DFT results

We ran derived from AMSET without the carriers' screening of phonons (r2SCAN's bands fitted to HSE06's, with spin-orbit coupling), and from the phonons' Boltzmann equation (r2SCAN) on columbite-type O6V2Zn and found that its ZT_max (n-type, T = 900 K, κph scaled from 300 K) is 0.076. When a (120) slab of wurtzite-stannite Cu2GeS4Zn in Pmn21 is calculated with r²SCAN, the surface energy is 0.33 J/m². We ran G₀W₀@r2SCAN on Rh2Se3 in R-3m and found that its hot-electron lifetime at 2 eV (G0W0) is 3.8 fs, its inelastic mean free path of electrons at 2 eV from one-shot GW is 1.8 nm, its inelastic mean free path of electrons at 5 eV from one-shot GW is 2.1 nm, its τh at 2 eV (G₀W₀) is 4.7 fs and its G0W0 hole inelastic mean free path at 2 eV is 0.79 nm. We ran AMSET (r2SCAN's bands fitted to HSE06's, with spin-orbit coupling) on Cd2MgO3 in P-3m1 (temperature: 300, bands: hse06, carriers: holes, doping: 19) and found that its hole mobility at 300 K (AMSET) is 22.4 cm²/Vs, its hole mobility μh at 300 K along the second-highest-mobility axis (AMSET) is 16 cm²/Vs, its relative contribution of polar optical phonons to hole scattering in the pure crystal at 300 K is 91 %, its hole POP scattering rate at 300 K (undoped crystal) is 63.8 per ps, its μh (p = 10¹⁹ cm⁻³, 300 K, AMSET) is 20 cm²/Vs and its p-type conductivity at p = 10¹⁹ cm⁻³ and 300 K (AMSET) is 32 S/cm. When Tl6IO12 in R-3 is calculated with r²SCAN, the net spin moment is 0.00 μB per atom. When S9Sb8Se3 in P-1 is calculated with HSE06, the average effective mass of holes parallel to the layers from HSE06 is 0.74 m_0. When BaGaO7YZn3 in P63mc is calculated with r2SCAN, of the electrons alone, at long wavelengths, the birefringence magnitude is 0.001 and the index of refraction is 1.943. We ran Boltzmann equation in r2SCAN on BaCu2O2 in I41/amd and found that its proportion of κL due to wave-like phonon tunnelling at 300 K (Boltzmann equation, r2SCAN) is 10.90 %, its anisotropy factor κ_lat(max)/κ_lat(min) at T = 300 K from the BTE with the r2SCAN meta-GGA is 1.38, its minimum over directions of the lattice thermal conductivity κl at 300 K from r2SCAN Boltzmann transport is 2.30 W m⁻¹ K⁻¹, its mean relative spectral width of the phonon modes at 300 K from Boltzmann transport theory at the r²SCAN level is 4.14 % and its mean phonon thermal conductivity at 300 K calculated with the r2SCAN functional is 2.88 W m⁻¹ K⁻¹. We ran Boltzmann equation in r2SCAN+U on NiO4Sb2 in P42/mbc (remark: without scattering by spins) and found that its ratio of κph along the most conductive direction to that along the least conductive (300 K, Boltzmann equation, r²SCAN+U) is 1.43, its lattice thermal conductivity along the least conductive direction at 300 K (BTE, r2SCAN+U) is 2.87 W m⁻¹ K⁻¹ and its mean phonon thermal conductivity κph at 300 K calculated using r2SCAN with a Hubbard U correction is 3.30 W m⁻¹ K⁻¹. When ThMnCo4 in P-6m2 is calculated with r²SCAN, the formation energy from the elements is -0.09 eV/atom. We ran r2SCANh on pyrochlore Ge2In2O7 (remark: without LO-TO splitting) and found that its highest-frequency Γ mode without LO–TO splitting is 838 1/cm. We ran r²SCAN on C3Hf2OZr2 in C2/m and found that its net spin moment is 0.00 μB per atom. When La10Sn3Te3 in P-62m is calculated with r²SCAN, the largest atomic magnetic moment is 0.29 Bohr magnetons, the magnetisation μ0M is 0.07 T, the abs(P(EF)) is 9 % and the energy by which FM order is favored over the best competing order is 5 meV per magnetic atom. We ran r²SCAN on Cu4Si4Y3 in Immm and found that its net spin moment is 0.00 μB per atom. We ran r2SCAN+U on BaO9V4 in P2/c and found that its Λ50 (r2SCAN+U phonon BTE, 300 K) is 21.9 nm and its Γ_4ph/Γ_total of heat-carrying phonons at 300 K (r2SCAN+U, BTE) is 8.4 %. We ran rev-vdW-DF2 on AgCNO in Cmcm and found that its mass per unit volume is 3.88 g/cm3 and its energy above the lowest-energy combination of other phases is 875 meV per atom. When it is measured, the density is 4.107 g/cm³ (orthorhombic, single crystal, X-ray density, X-ray diffraction).